crystal, system, functional, remark, result
dissociation of adsorbed AlH₂ into AlH* and H* on Al-terminated Al₃Ti(110), -, rev-vdW-DF2, -, "r(Al···H) of the scissile bond in the transition structure 2.36 Å; imaginary frequency of the transition state (magnitude, rigid slab) 396 cm^-1; net Bader charge of the adsorbate at the transition state -0.88 e; ZPE correction to E_a,fwd -0.07 eV"
the reaction AlH3* → AlH2* + H* on Al-terminated γ-TiAl(110), -, rev-vdW-DF2, -, "r(Al···H) of the scissile bond in the transition structure 2.22 Å; imaginary frequency of the transition state (magnitude, rigid slab) 66 cm^-1; net Bader charge of the adsorbate at the transition state -1.36 e; ZPE correction to E_a,fwd -0.01 eV"
*AlH(CH₃)₂I + *ScI₂ → *Al(CH₃)₂I + *ScHI₂ on the mixed Al/Sc-terminated Al₃Sc(111) surface, -, rev-vdW-DF2, "the barrier may be too low, as DFT didn't follow the whole path", "r(Al···H) of the scissile bond in the transition structure 1.91 Å; forming H-Sc bond distance at the TS 2.40 Å; imaginary frequency of the transition state (magnitude, rigid slab) 25 cm^-1; net Bader charge of the adsorbate at the transition state -0.75 e; ZPE correction to E_a,fwd -0.05 eV"
the reaction AlHI2* → AlI2* + H* on Al/Ir-terminated IrAl(110), -, rev-vdW-DF2, -, "r(Al···H) of the scissile bond in the transition structure 3.03 Å; imaginary frequency of the transition state (magnitude, rigid slab) 291 cm^-1; net Bader charge of the adsorbate at the transition state 0.46 e; ZPE correction to E_a,fwd -0.07 eV"
AlH* → Al* + H* on Ru(0001), -, rev-vdW-DF2, -, "r(Al···H) of the scissile bond in the transition structure 2.38 Å; imaginary frequency of the transition state (magnitude, rigid slab) 425 cm^-1; net Bader charge of the adsorbate at the transition state 0.90 e"
the reaction AlH2(CH3O)* → AlH(CH3O)* + H* on Al-terminated Al3Ta(110), -, rev-vdW-DF2, -, "r(Al···H) of the scissile bond in the transition structure 2.62 Å; imaginary frequency of the transition state (magnitude, rigid slab) 387 cm^-1; net Bader charge of the adsorbate at the transition state -0.99 e; ZPE correction to E_a,fwd -0.06 eV"
reaction AlH(iPr-amd)* → Al(iPr-amd)* + H* on Al/Ni-terminated NiAl(110), "iPr-amd: N,N'-diisopropylacetamidinate", rev-vdW-DF2, -, "r(Al···H) of the scissile bond in the transition structure 2.57 Å; imaginary frequency of the transition state (magnitude, rigid slab) 259 cm^-1; net Bader charge of the adsorbate at the transition state 0.61 e; ZPE correction to E_a,fwd -0.05 eV"
reaction AlH(dmap)* → Al(dmap)* + H* on Cu(111), dmap: 1-dimethylamino-2-propoxide, rev-vdW-DF2, -, "r(Al···H) of the scissile bond in the transition structure 2.11 Å; imaginary frequency of the transition state (magnitude, rigid slab) 411 cm^-1; net Bader charge of the adsorbate at the transition state 0.68 e; ZPE correction to E_a,fwd -0.06 eV"